PET-OMat-S (machine-learned potential) gives the (010) surface of orthorhombic GaInAuCa (Cmc2₁, No. 36) (5.3 Å film) an E_surf of 0.62 J/m^2.